Compound & Case & Theory & Remark & Result \\
\hline
elementary step SiFN(CH$_{3}$)$_{2}$* → SiN(CH$_{3}$)$_{2}$* + F* on the Si-terminated (011) surface of PtSi (axes b < a < c) & - & r²SCAN+rVV10//rev-vdW-DF2 & the same calculation in rev-vdW-DF2 missed its lab check & activation barrier relative to the adsorbed reactant 1.03 eV \\
reaction (Cp)* → cyclo[CCHCHCHCH]* + H* on Al-terminated γ-TiAl(110) & - & optB88-vdW//rev-vdW-DF2 & the same calculation in rev-vdW-DF2 missed its lab check & activation barrier relative to the adsorbed reactant 1.12 eV \\
NH$_{3}$* → NH$_{2}$* + H* on Ru(0001) already carrying 2.0 × 10¹⁴ CH$_{2}$CHCHCH$_{2}$/cm² & 1.02 nm² cell & RPBE//rev-vdW-DF2 & - & activation barrier relative to the adsorbed reactant 1.20 eV; activation energy of the reverse reaction from the separately adsorbed products 1.41 eV; change in apparent activation energy relative to the clean surface, both measured from the gas phase 0.29 eV \\
loss of one Br atom from adsorbed SiBr$_{3}$Cl to the surface, forming SiBr$_{2}$Cl* and Br*, on Si-terminated TiSi$_{2}$ (C54) (111) & - & RPBE//rev-vdW-DF2 & the reactant is unbound in this method, so this means little & activation barrier relative to the adsorbed reactant 0.63 eV \\